GeSi2N4 in Pm was studied in PW91 (remark: doubtful: it includes the strain energy of another functional's geometry), where its enthalpy of formation equals -0.69 eV/atom.